Computed values

HSE06 at r2SCAN's lattice predicts that B_Al-Hf_Al in aluminum nitride (charge -1, C1 symmetry, atom: the defect's B, with 3 N, 1 Al and 1 Hf as neighbours) (remark: the ground state's spin is unsure) has an Einstein wavenumber ν̃_E in the stiffest direction with the remaining atoms held fixed of 724 cm⁻¹.